Relaxed structures from a DFT study of these cases:
- a Si dangling bond (backed by three C) with B in place of the Si near the interface of SiO2 on the polar faces of 4H-SiC (model 3)
- a Si dangling bond (backed by three C) near the interface of SiO2 on the polar faces of 4H-SiC (model 3)

They can include metastable forms and reference structures, such as a clean host or a free molecule. Learned potentials proposed many of the starting structures, and made any amorphous part.

A periodic cell (BC91H7O62Si118, charge -1, net moment 1 μB), relaxed in HSE06:
279
Lattice="11.0972 0 0 -0.4268 11.089 0 -0.2774 0.1456 26.3739" pbc="T T T"
C 4.114 4.494 0.612
C 3.27 7.484 0.591
C 8.029 0.79 0.679
C 5.024 1.526 0.708
C 10.126 3.014 0.737
C 7.128 3.765 0.684
C 5.504 9.646 0.685
C 0.034 0.055 0.754
C 1.952 2.183 0.754
C 1.15 5.221 0.752
C 9.292 5.968 0.795
C 6.308 6.71 0.766
C 0.33 8.173 0.797
C 8.509 8.98 0.819
C 2.407 10.412 0.835
Si 3.709 2.751 1.248
Si 9.768 1.266 1.286
Si 6.732 2.028 1.32
Si 0.723 3.498 1.349
Si 8.844 4.244 1.33
Si 5.842 4.982 1.313
Si 2.86 5.74 1.275
Si 5.007 7.94 1.309
Si 4.182 10.885 1.291
Si -0.109 6.456 1.376
Si 8.025 7.205 1.355
Si 2.026 8.659 1.38
Si 10.227 9.446 1.416
Si 7.173 10.183 1.375
Si 1.622 0.544 1.629
C 9.727 1.275 3.203
C 6.724 2.021 3.202
C 3.719 2.761 3.169
C 0.745 3.498 3.235
C 8.851 4.236 3.218
C 5.855 4.979 3.197
C 2.882 5.73 3.18
C 8.014 7.215 3.233
C 5.006 7.94 3.2
C 7.164 10.162 3.241
C 4.165 10.887 3.2
C -0.1 6.459 3.254
C 2.038 8.666 3.261
C 10.175 9.426 3.286
C 1.612 0.543 3.415
Si 8.437 2.508 3.842
Si 5.433 3.255 3.826
Si 2.456 4.001 3.836
Si 7.573 5.474 3.842
Si 4.581 6.215 3.838
Si 6.298 0.297 3.852
Si 3.342 1.048 3.893
Si 0.309 1.792 3.914
Si 10.563 4.735 3.866
Si 1.609 6.943 3.876
Si 9.724 7.695 3.884
Si 6.721 8.431 3.853
Si 3.741 9.168 3.866
Si 8.878 10.652 3.878
Si 0.766 9.885 3.951
C 6.3 0.294 5.737
C 8.436 2.509 5.733
C 5.441 3.255 5.719
C 2.462 4 5.733
C 7.577 5.473 5.731
C 4.587 6.216 5.728
C 6.721 8.426 5.738
C 3.329 1.045 5.773
C 0.32 1.786 5.786
C 10.572 4.738 5.752
C 1.613 6.95 5.761
C 9.72 7.694 5.765
C 3.741 9.173 5.753
C 0.762 9.899 5.817
C 8.869 10.646 5.761
Si 1.611 0.551 6.412
Si 9.713 1.282 6.388
Si 6.723 2.021 6.354
Si 3.741 2.773 6.376
Si 0.757 3.513 6.392
Si 8.864 4.24 6.359
Si 5.866 4.983 6.354
Si 2.888 5.72 6.382
Si -0.094 6.463 6.391
Si 8.008 7.199 6.37
Si 5.015 7.935 6.376
Si 2.044 8.668 6.413
Si 10.144 9.413 6.416
Si 7.155 10.148 6.371
Si 4.172 10.893 6.388
C 6.721 2.017 8.229
C 8.873 4.244 8.23
C 5.864 4.984 8.232
C 8.017 7.2 8.241
C 7.157 10.14 8.246
C 1.606 0.552 8.297
C 9.718 1.276 8.255
C 3.733 2.772 8.251
C 0.763 3.512 8.272
C 2.885 5.724 8.264
C -0.087 6.473 8.269
C 5.013 7.932 8.256
C 2.041 8.674 8.291
C 10.147 9.416 8.293
C 4.164 10.89 8.262
Si 7.158 3.753 8.836
Si 10.989 0.051 8.94
Si 8.01 0.779 8.862
Si 5.004 1.536 8.875
Si 2.039 2.281 8.928
Si 10.148 2.999 8.878
Si 4.154 4.49 8.896
Si 1.181 5.239 8.92
Si 9.303 5.976 8.878
Si 6.314 6.711 8.873
Si 3.311 7.438 8.928
Si 0.335 8.195 8.945
Si 8.444 8.915 8.917
Si 5.448 9.655 8.886
Si 2.459 10.4 8.921
C 8.003 0.767 10.726
C 10.149 2.985 10.75
C 7.163 3.754 10.693
C 9.324 5.973 10.744
C 6.332 6.716 10.739
C 4.994 1.535 10.751
C 2.042 2.288 10.83
C 4.147 4.492 10.783
C 1.172 5.247 10.805
C 3.307 7.434 10.83
C 0.354 8.212 10.839
C 8.449 8.907 10.805
C 5.444 9.649 10.764
C 2.457 10.408 10.809
C 10.553 11.136 10.835
Si 6.725 2.021 11.276
Si 8.885 4.247 11.305
Si 5.883 4.994 11.306
Si 1.594 0.552 11.439
Si 9.672 1.278 11.425
Si 0.735 3.527 11.412
Si 8.069 7.166 11.45
Si 5.04 7.912 11.388
Si 7.161 10.132 11.378
Si 4.173 10.89 11.389
Si 3.76 2.781 11.471
Si 2.863 5.707 11.475
Si -0.108 6.506 11.473
Si 2.051 8.696 11.489
Si 10.14 9.385 11.533
C 6.72 1.999 13.081
C 8.913 4.252 13.122
C 5.87 5.007 13.119
C 7.148 10.106 13.249
C 1.588 0.581 13.32
C 9.616 1.276 13.345
C 0.696 3.549 13.29
C 5.065 7.881 13.259
C 4.196 10.886 13.27
C 3.793 2.788 13.444
C 2.843 5.695 13.43
C -0.142 6.579 13.376
C 8.162 7.145 13.359
C 2.093 8.728 13.421
B 9.732 7.692 13.453
C 10.134 9.337 13.479
Si 6.337 0.331 13.758
Si 0.229 1.809 13.827
Si 8.291 2.652 13.846
Si 4.628 6.149 13.847
Si 6.813 8.334 13.828
Si 3.352 1.021 13.906
Si 5.666 3.314 13.878
Si 10.498 4.833 13.873
Si 7.572 5.304 13.873
Si 3.875 9.156 13.949
Si 2.381 3.93 14.027
Si 1.591 7.019 14.019
Si 8.804 10.601 13.98
Si 0.77 9.96 14.054
C 7.177 3.727 15.086
O 6.461 0.546 15.376
O 0.078 1.89 15.44
O 3.412 0.84 15.531
O 10.2 4.882 15.515
O 4.83 5.935 15.462
O 6.737 8.241 15.457
O 4.249 9.131 15.584
O 8.47 10.655 15.62
O 2.05 3.646 15.665
O 1.742 7.215 15.668
O 1 10.241 15.705
H 7.182 3.727 16.17
Si 7.126 11.082 16.426
Si 1.006 2.664 16.497
Si 5.576 8.729 16.463
Si 2.374 0.172 16.572
Si 10.514 4.907 17.089
Si 4.7 6.051 17.051
Si 1.851 6.78 17.214
O 1.687 1.457 17.315
O 6.314 9.936 17.261
O 7.919 1.175 17.453
O 0.004 3.453 17.495
O 0.584 5.893 17.524
O 3.169 5.908 17.489
O 5.235 7.522 17.487
O 5.483 4.853 17.784
O 2.696 10.55 17.808
O 9.328 5.502 18.033
O 1.819 7.872 18.415
Si 7.603 1.652 18.934
O 7.031 3.161 18.979
Si 5.728 4.095 19.18
Si 9.63 6.284 19.442
O 10.511 7.661 19.442
Si 2.574 10.542 19.414
O 4.474 3.176 19.632
O 6.53 0.678 19.676
Si 0.915 8.229 19.717
O 8.992 1.591 19.77
O 1.159 9.838 19.85
O 3.829 9.629 19.913
O 8.181 6.706 20.002
O 3.062 0.945 20.064
O 6.009 5.21 20.315
O 10.405 5.195 20.376
O 5.869 7.862 20.506
Si 3.85 2.183 20.756
Si 6.777 6.554 20.768
Si 4.775 8.938 21.023
O 1.368 7.631 21.169
Si 6.281 0.6 21.282
Si 9.054 1.674 21.372
O 5.029 1.538 21.664
O 5.589 10.158 21.733
O 2.934 3.056 21.756
O 9.44 3.164 21.807
Si 10.356 4.485 21.82
O 10.116 0.641 22.005
O 7.603 1.235 21.968
O 3.816 8.14 22.04
O 2.797 5.706 22.096
O 7.114 6.375 22.347
Si 2.475 7.284 22.295
O 0.702 4.145 22.432
Si 2.301 4.259 22.621
O 9.63 5.512 22.811
O 8.763 9.628 23.276
Si 8.239 5.986 23.426
Si 9.501 11.059 23.454
O 2.032 7.6 23.86
O -0.128 11.05 24.124
O 2.701 4.193 24.205
O 8.66 7.271 24.29
Si 8.069 8.736 24.432
O 9.015 0.819 24.47
O 7.721 4.929 24.502
O 6.463 8.634 24.534
O 5.259 4.102 24.627
O 7.153 2.436 24.674
O 3.973 9.101 24.696
O 5.95 11.111 24.685
O 4.078 6.395 24.769
Si 3.907 4.814 25.119
Si 3.176 7.725 25.058
Si 7.587 0.995 25.204
Si 6.743 3.874 25.21
Si 5.389 9.677 25.209
Si 0.82 0.402 25.578
O 1.363 1.971 25.727
O 8.554 9.408 25.808
O 1.741 10.559 25.801
H 4.753 1.655 25.984
H 9.884 3.182 26.014
H 0.819 5.357 26.028
H 6.049 6.856 26.046
H 9.046 6.132 26.081
H 0.051 8.33 26.075

A periodic cell (BC91H7O62Si118, charge -2), relaxed in HSE06:
279
Lattice="11.0972 0 0 -0.4268 11.089 0 -0.2774 0.1456 26.3739" pbc="T T T"
C 4.113 4.495 0.614
C 3.27 7.484 0.59
C 8.028 0.791 0.678
C 5.023 1.527 0.707
C 10.125 3.014 0.735
C 7.126 3.765 0.685
C 5.505 9.646 0.684
C 0.033 0.055 0.752
C 1.952 2.183 0.753
C 1.149 5.221 0.751
C 9.292 5.969 0.793
C 6.308 6.71 0.764
C 0.33 8.173 0.795
C 8.51 8.982 0.818
C 2.407 10.412 0.832
Si 9.768 1.267 1.29
Si 6.73 2.028 1.323
Si 3.708 2.751 1.253
Si 8.844 4.244 1.332
Si 5.842 4.983 1.317
Si 2.859 5.74 1.279
Si 5.008 7.941 1.311
Si 4.181 10.886 1.293
Si 0.722 3.498 1.352
Si -0.109 6.456 1.378
Si 8.025 7.205 1.357
Si 2.025 8.66 1.382
Si 10.227 9.446 1.419
Si 7.173 10.183 1.377
Si 1.622 0.545 1.63
C 9.727 1.275 3.2
C 6.723 2.022 3.2
C 3.718 2.761 3.169
C 0.744 3.497 3.233
C 8.851 4.236 3.216
C 5.854 4.979 3.196
C 2.882 5.73 3.179
C 8.013 7.216 3.23
C 5.006 7.94 3.197
C 7.163 10.162 3.239
C 4.164 10.888 3.196
C -0.1 6.458 3.251
C 2.038 8.666 3.259
C 10.175 9.426 3.284
C 1.611 0.542 3.413
Si 8.436 2.507 3.845
Si 5.433 3.255 3.831
Si 2.455 4.001 3.841
Si 7.573 5.474 3.846
Si 4.58 6.215 3.842
Si 6.297 0.298 3.854
Si 3.341 1.047 3.897
Si 0.308 1.792 3.918
Si 10.562 4.735 3.87
Si 1.608 6.944 3.88
Si 9.724 7.695 3.888
Si 6.72 8.431 3.856
Si 3.741 9.168 3.868
Si 8.877 10.652 3.881
Si 0.766 9.885 3.954
C 6.297 0.295 5.732
C 8.436 2.507 5.73
C 5.44 3.255 5.718
C 2.461 4 5.732
C 10.572 4.737 5.75
C 7.576 5.472 5.728
C 4.586 6.215 5.727
C 6.721 8.426 5.735
C 3.742 9.173 5.749
C 3.327 1.044 5.772
C 0.319 1.785 5.785
C 1.612 6.95 5.758
C 9.72 7.693 5.762
C 0.762 9.899 5.814
C 8.868 10.645 5.758
Si 1.608 0.55 6.421
Si 9.713 1.28 6.396
Si 6.722 2.02 6.358
Si 3.739 2.773 6.382
Si 0.756 3.512 6.399
Si 8.863 4.238 6.362
Si 5.865 4.983 6.361
Si 2.887 5.721 6.389
Si -0.095 6.463 6.398
Si 8.008 7.198 6.375
Si 5.016 7.935 6.381
Si 2.045 8.668 6.416
Si 10.143 9.412 6.423
Si 7.153 10.149 6.372
Si 4.171 10.892 6.392
C 6.72 2.017 8.227
C 8.872 4.24 8.225
C 5.864 4.984 8.232
C 8.016 7.199 8.236
C 7.153 10.142 8.236
C 1.603 0.55 8.298
C 9.717 1.272 8.255
C 3.731 2.772 8.251
C 0.761 3.511 8.272
C 2.884 5.723 8.264
C -0.087 6.472 8.265
C 5.015 7.931 8.254
C 2.044 8.673 8.283
C 10.146 9.414 8.29
C 4.163 10.89 8.26
Si 7.159 3.753 8.84
Si 8.01 0.776 8.866
Si 5.003 1.535 8.877
Si 2.035 2.279 8.935
Si 10.146 2.996 8.885
Si 4.153 4.49 8.901
Si 1.178 5.24 8.935
Si 9.302 5.974 8.883
Si 6.318 6.712 8.888
Si 3.312 7.438 8.933
Si 0.338 8.193 8.949
Si 8.439 8.916 8.918
Si 5.449 9.655 8.889
Si 2.456 10.398 8.925
Si 10.559 11.131 8.962
C 8.001 0.767 10.726
C 4.994 1.534 10.749
C 7.162 3.753 10.693
C 9.323 5.956 10.732
C 6.345 6.718 10.742
C 2.039 2.282 10.832
C 10.148 2.978 10.752
C 4.147 4.491 10.783
C 1.162 5.252 10.807
C 3.313 7.433 10.831
C 0.381 8.211 10.818
C 8.426 8.917 10.781
C 5.441 9.65 10.763
C 2.456 10.408 10.808
C 10.545 11.11 10.844
Si 6.726 2.021 11.275
Si 8.887 4.246 11.306
Si 5.888 5.004 11.304
Si 1.577 0.539 11.439
Si 9.681 1.26 11.426
Si 0.733 3.534 11.41
Si 5.051 7.904 11.387
Si 7.162 10.13 11.376
Si 4.17 10.888 11.387
Si 3.756 2.781 11.467
Si 2.851 5.706 11.47
Si -0.155 6.555 11.506
Si 8.139 7.188 11.489
Si 2.052 8.694 11.485
Si 10.112 9.268 11.589
C 6.72 1.994 13.079
C 8.914 4.252 13.123
C 5.868 5.001 13.118
C 7.153 10.101 13.25
C 1.591 0.581 13.324
C 0.697 3.544 13.291
B 9.732 7.691 13.281
C 5.063 7.88 13.262
C 4.196 10.883 13.267
C 9.615 1.278 13.351
C 3.794 2.787 13.439
C 2.846 5.693 13.426
C -0.122 6.562 13.389
C 8.14 7.123 13.38
C 2.09 8.727 13.42
C 10.145 9.361 13.511
Si 6.339 0.324 13.751
Si 0.231 1.806 13.827
Si 8.293 2.652 13.843
Si 4.628 6.146 13.839
Si 6.815 8.323 13.831
Si 3.352 1.021 13.898
Si 5.666 3.31 13.873
Si 10.504 4.836 13.871
Si 7.57 5.309 13.87
Si 3.868 9.152 13.943
Si 2.382 3.931 14.017
Si 1.588 7.013 14.013
Si 8.816 10.598 13.985
Si 0.762 9.961 14.056
C 7.174 3.719 15.084
O 6.445 0.54 15.373
O 0.088 1.891 15.446
O 3.423 0.854 15.529
O 10.193 4.861 15.521
O 4.822 5.935 15.463
O 6.729 8.26 15.466
O 4.235 9.137 15.585
O 8.46 10.662 15.63
O 2.061 3.653 15.664
O 1.769 7.22 15.669
O 1.02 10.241 15.716
H 7.181 3.722 16.168
Si 7.111 11.08 16.42
Si 1.022 2.669 16.492
Si 5.562 8.739 16.461
Si 2.389 0.18 16.565
Si 4.693 6.055 17.046
Si 10.522 4.905 17.083
Si 1.856 6.783 17.207
O 1.704 1.464 17.318
O 6.295 9.945 17.272
O 7.898 1.179 17.452
O 0.033 3.463 17.505
O 0.572 5.918 17.52
O 3.166 5.901 17.504
O 5.221 7.528 17.488
O 5.483 4.862 17.79
O 2.713 10.563 17.811
O 9.335 5.487 18.044
O 1.829 7.872 18.419
Si 7.592 1.653 18.931
O 7.027 3.164 18.995
Si 5.726 4.104 19.18
Si 9.639 6.284 19.438
O 10.515 7.665 19.447
Si 2.578 10.548 19.41
O 4.473 3.184 19.643
O 6.52 0.683 19.683
Si 0.922 8.233 19.712
O 8.983 1.585 19.767
O 1.163 9.843 19.847
O 3.828 9.633 19.923
O 8.19 6.707 20.004
O 3.064 0.947 20.075
O 6.009 5.217 20.319
O 10.413 5.205 20.389
O 5.879 7.872 20.508
Si 3.85 2.186 20.762
Si 6.783 6.559 20.764
Si 4.778 8.941 21.025
O 1.372 7.641 21.171
Si 6.277 0.604 21.288
Si 9.05 1.673 21.367
O 5.028 1.544 21.674
O 5.587 10.162 21.74
O 2.932 3.057 21.764
O 9.439 3.164 21.799
Si 10.355 4.484 21.824
O 10.114 0.643 22.004
O 7.602 1.236 21.972
O 3.825 8.132 22.041
O 2.789 5.706 22.098
O 7.118 6.381 22.345
Si 2.477 7.287 22.295
O 0.699 4.139 22.441
Si 2.298 4.26 22.627
O 9.627 5.5 22.825
O 8.764 9.631 23.274
Si 8.236 5.988 23.428
Si 9.5 11.062 23.453
O 2.035 7.603 23.86
O -0.129 11.054 24.123
O 2.697 4.197 24.21
O 8.663 7.275 24.286
Si 8.069 8.739 24.431
O 9.014 0.821 24.468
O 7.705 4.94 24.505
O 6.463 8.637 24.53
O 5.253 4.095 24.629
O 7.157 2.44 24.673
O 3.975 9.101 24.694
O 5.95 11.113 24.685
O 4.079 6.393 24.767
Si 3.905 4.814 25.125
Si 3.178 7.725 25.061
Si 7.586 0.997 25.206
Si 6.738 3.875 25.214
Si 5.39 9.678 25.21
Si 0.818 0.402 25.58
O 1.362 1.971 25.724
O 8.553 9.411 25.806
O 1.739 10.559 25.797
H 4.751 1.657 25.983
H 9.884 3.182 26.013
H 0.819 5.357 26.028
H 6.049 6.854 26.045
H 9.047 6.131 26.079
H 0.051 8.331 26.073
